Simulation summary

Q: What does DFT-PBEsol give for Na3TaSSe3 (space group R3m)?
A: The volume is 43.7 Å³ per atom.

Task: estimate the PET-OMAD-S (machine-learned potential) result for Na2ZnHfSeS3 (space group Cm).
Answer: bulk modulus 38 GPa

Q: What does DFT-r2SCAN give for ordered Ga0.75Al0.25As (space group Amm2)?
A: The lattice constant a is 4.011 Å, the lattice constant b is 8.020 Å, the lattice constant c is 11.33 Å, the density is 4.881 g/cm³ and the mean distance to the nearest neighbour is 2.454 Å.

Q: What does HISS give for GeHgSeTe (space group P-6m2)?
A: The computed band gap is 0.00 eV.

Q: What does DFT (LDA) give for MgCdZn2O4 (space group Amm2)?
A: The volume is 13.1 Å³ per atom.

Q: What does DFT-HSE06 give for Ga2Al2N3As (space group P3m1) (+1% biaxial strain in the (0001) plane)?
A: The density of states within about 0.2 eV of the Fermi level is 0.053 states/eV per atom, the energy relative to the unstrained cell is 2.463 meV/atom and the mean in-plane stress, positive in tension is 2.927 GPa.

Task: estimate the SevenNet-0 (machine-learned potential) result for Eu2Ag2Al (space group Immm) (remark: without LO-TO splitting).
Answer: highest zone-center phonon frequency 187 cm⁻¹

Q: What does vdW-DF3-opt2 give for α-Ti?
A: The density of states within about 0.2 eV of the Fermi level is 1.129 states/eV per atom and the mean Fermi velocity is 2.708 10⁵ m/s.